{"compound": "RhVO4", "space_group": "I41md", "method": "DFT (r2SCAN)", "density [g/cm3]": 5.96, "formation energy with respect to competing phases [meV/atom]": 18, "E_coh [eV atom⁻¹]": 5.41}
{"compound": "Ni2CaAs2", "space_group": "I4/mmm", "method": "r2SCAN+rVV10", "V/N [Å^3/atom]": 16.1}